DFT results

polar orthorhombic (Pca21) ZrO2 with Si on 6.25% of the cation sites, with the dopants filling adjacent cation planes in turn, normal to the polar phase's b axis, stress-free, Zr30Si2O64 cell, single domain, axis 1 the long one and 3 along the polarization as counted from fluorite / r²SCAN+rVV10 (remark: not checked against measurements) / piezoelectric constant d33: -4.7 pm/V / piezoelectric constant d31: -3.1 pm/V / piezoelectric constant d32: -1.9 pm/V / piezoelectric constant d15: -4.2 pm/V / piezoelectric constant d24: 13.9 pm/V / piezoelectric constant d33,f of a clamped film (along c): -6.20 pm/V
amorphous phase of In-Ga-Zn-O with 3:1:2 cation stoichiometry, O atom (bonded to 3 In and 1 Ga at 2.04 to 2.22 Å), undefected host, quenched structure no. 3 / HSE06 on r²SCAN geometries (remark: such values missed their lab check; a learned potential made the glass) / quadrupole coupling C_Q of ¹⁷O: -2.26 MHz
gas-phase reaction Si(CH3)3(N(C(CH3)(NCH(CH3)2))(CH(CH3)2)) → CH3CH(CH3)NC(CH3)NC(CH3)CH3 + SiH(CH3)3 / RPBE//PBE0-D3(BJ) (remark: the same calculation in ωB97M-V missed its lab check on main-group barriers) / activation enthalpy at 298 K (one step): 200.8 kJ/mol
gaseous WCl5(SMe2), name: pentachloro(dimethyl sulfide)tungsten / ωB97X-D3(BJ) / zero-point energy: 2.334 eV
C in Fd-3m, Na on C's site, neutral, 3 unpaired electrons / r²SCAN + T-matrix and Boltzmann transport (remark: this method missed its lab check; leaves out scattering by the defect's spin or reorientation; rough, as it's largely extrapolated to long waves; rough, as a distortion around the defect is nearly unstable) / lattice thermal conductivity at 300 K (1e21 defects/cm³): 103 W/(m K)
amorphous phase of In-Ga-Zn-O with 1:3:2 cation stoichiometry, O atom (bonded to 3 Ga at 1.85 to 1.92 Å), undefected host, quenched structure no. 1 / r2SCAN (remark: such values missed their lab check; a learned potential made the glass) / quadrupole coupling C_Q of ¹⁷O: 5.43 MHz / field-gradient asymmetry η: 0.26
AlN(0001) with 0.75 ML NH2 + 0.25 ML NH3 on the surface Al atoms, reaction NH2* + BuPO3H2 → O2P(OH)Bu* + NH3 (BuPO3H2 = butylphosphonic acid), 1.00 nm² periodic slab, gas held at 10 Pa / transition-state theory on r²SCAN+rVV10 (remark: this method missed its lab check on sticking probabilities; a higher saddle may lie on the way; the polar slab has an unscreened field; with estimated vibrations) / log10 of the net rate per site in s⁻¹, ignoring competing reactions (150 °C): -26.0 / log10 of the net rate per site in s⁻¹, ignoring competing reactions (250 °C): -21.6 / log10 of the net rate per site in s⁻¹, ignoring competing reactions (350 °C): -18.5 / log10 of the net rate per site in s⁻¹, ignoring competing reactions (450 °C): -16.3
missing O atom near the interface of amorphous Al2O3 with amorphous InGaZn4O7, 1.3 Å into the amorphous Al2O3 from interface 2, total charge +2, reaction: H in the O vacancy + H on a nearby anion → the vacancy + H2 / r²SCAN + harmonic transition-state theory (remark: one path at one site in one model; may include a change elsewhere in the stack; the reactants have a lower arrangement; only H's modes are counted; no tunnelling; not checked against measurements) / kinetic isotope effect on the forward rate, hydrogen over deuterium (at 125 °C): 3.5 / kinetic isotope effect on the forward rate, hydrogen over deuterium (at 400 °C): 2.3
amorphous SiBCN with 8% H (modelled as Si28B24N54C8H10), reaction Si-N + NH3 → Si-NH2 + H-N of one molecule with one Si-N bond, at one 1.84 Å bond picked for a low transition state and for a low product, with the attacked Si bonded to 4 N, and the leaving N to 3 Si at angles of 108° and 129° to the bond / r²SCAN+rVV10 (remark: barely checked against measurements; the glass is a bond-switching model; this glass's gap and easiest reactions may be those of defects; probably about 0.2 eV too low, to judge by coupled cluster on molecules) / transition-state energy (relative to the free gas and the empty glass): -0.75 eV / activation barrier (from the molecule's lowest state beside the bond): 0.66 eV
Σ85 (11 7 0)[001] symmetric tilt grain boundary in bcc Mo / r²SCAN + Landauer transport (remark: this method missed its lab check) / specific resistance: 0.790 fΩ m² / mean electron reflection probability: 48.5 % / Landauer conductance per area: 0.6142 ×10¹⁵ S/m²
α-cristobalite SiO2(101) with 4.9 single silanols per nm², reaction O-H* + SiMe3(NMe2) → O-SiMe2(NMe2)* + CH4 (first ligand exchange), 1.63 nm² cell / ωB97M-V//r²SCAN+rVV10 (remark: not checked against measurements) / adsorption energy before reaction (negative if bound): -0.93 eV / reaction energy (from the separated reactants to the separated products): -1.86 eV / reaction energy (from the separated reactants to the separated products, at the best site found): -2.00 eV / reaction energy (from the separated reactants to the adsorbed products, before desorption): -1.99 eV / desorption energy of the gaseous product: 0.13 eV
SiC (silicon carbide) in #186, Ge_C at the (0001) double Shockley stacking fault (2SSF) of type (6,2), 4H polytype, Zhdanov symbol read towards the Si-terminated face, charge state q = 0 / HSE06 on r²SCAN geometries (VASP) (remark: not checked against measurements) / segregation energy (on the site nearest the fault plane, negative if bound, from the bulk's cubic site): 0.020 eV / segregation energy (on the lowest site near the fault, negative if bound, from the bulk's cubic site): 0.010 eV